r2SCAN predicts that CeRu3B2 (cerium ruthenium boride) (#191) has a compression modulus of 240 GPa. r2SCAN+rVV10 predicts that the Pd-Ag-Bi compound Pd2AgBi (#225) has a compression modulus of 129 GPa. r2SCAN gives TiNb2C2 (titanium niobium carbide) (#166) a compression modulus of 236 GPa. r2SCAN gives Ca2CuGe (calcium copper germanide) (#38) a compression modulus of 45 GPa.